Within PBEsol+SOC, cubic perovskite BaNbO3 (Pm-3m) (at 10 GPa) is found to have a DOS near EF (about ±0.2 eV) of 0.230 states/eV per atom.
tetragonal NbAl2Mn3 (P4/mmm) was studied in PET-OMat-S (machine-learned potential), where its G_VRH equals 70.52 GPa, its Hill-averaged Young's modulus equals 182.7 GPa, its elastic stiffness c11 equals 202.5 GPa, its elastic stiffness c12 equals 121.1 GPa, its elastic stiffness c13 equals 111.0 GPa and its elastic stiffness c33 equals 251.7 GPa.
hexagonal WNb3C4 (P-6m2) was studied in BEEF-vdW, where its DOS near EF (about ±0.2 eV) equals 0.749 states/eV per atom.
tetragonal CGe3 (P-4m2) was studied in OFR2, where its V/N equals 16.9 Å3/atom.
Within PET-OMAD-S (machine-learned potential), orthorhombic SrCa2Ga4 (Immm) is found to have a G_VRH of 23.41 GPa, a Hill-averaged Young's modulus of 57.47 GPa, a Poisson's ratio (Voigt–Reuss–Hill average) of 0.228, a speed of sound (longitudinal, polycrystalline) of 3.976 km/s, an isotropic aggregate VS of 2.361 km/s and a Debye characteristic temperature from elastic data of 265.4 K.
Within r2SCAN, cubic ZnPb3Te4 (P-43m) is found to have a crystal density of 5.844 g/cc, an average nearest-neighbor distance ⟨dNN⟩ of 2.860 angstrom, an a of 6.981 angstrom, an average bond length from Zn to its 4 closest atoms of 2.685 angstrom and an average bond length from Pb to its 4 closest atoms of 3.152 angstrom.
tetragonal Sr3Sc2O6 (I4/mmm) was studied in PET-MAD-S 1.6+D3(BJ) (machine-learned potential) (remark: without LO-TO splitting), where its highest optical phonon frequency at Γ equals 668 1/cm.
tetragonal MnFe2Ni3 (P4/mmm) was studied in HSE06 (remark: doubtful), where its V/N equals 12.4 Å3/atom.
rhombohedral SnHfO3 (R3m) (relaxed from R3c) was studied in HSE06 (remark: doubtful: it includes the strain energy of another functional's geometry), where its total-energy difference E − E_R3m equals -0.03 meV per atom.
Tl2HSBr (P21/m) (+2% uniaxial strain along [100]) was studied in PBEsol, where its theoretical bandgap energy equals 1.50 eV.
orthorhombic Y2ScInN4 (Cmmm) was studied in r2SCAN, where its a equals 6.701 angstrom, its unit-cell parameter b equals 9.528 angstrom, its lattice constant c equals 3.373 angstrom, its crystal density equals 6.071 g/cc, its average nearest-neighbor distance ⟨dNN⟩ equals 2.336 angstrom and its minimum first-shell distance around In equals 2.408 angstrom.
tetragonal LuZrTi2P2 (I4mm) (+1.5% (001) biaxial strain, out-of-plane dimension fixed) was studied in PBEsol (remark: without LO-TO splitting), where its highest optical phonon frequency at Γ equals 339 1/cm.
trigonal Cs2La2SSe3 (P3m1) (+1.5% (0001) biaxial strain, out-of-plane dimension fixed) was studied in PET-MAD-S 1.6 (machine-learned potential), where its strain energy Es equals 4.026 meV per atom and its mean in-plane normal stress in the tension-positive convention equals 1.190 GPa.
TaAuPtNi (I-4m2) (on the lattice of TaIrPtNi) was studied in PBEsol, where its net magnetic moment μ equals 0.00 μ_B/atom.
Within HISS, monoclinic Pd10ZnHg (C2/m) is found to have a V/N of 15.2 Å3/atom.
monoclinic GeSn2Se6 (C2/m) was studied in HSE12, where its theoretical smallest direct gap equals 1.214 eV.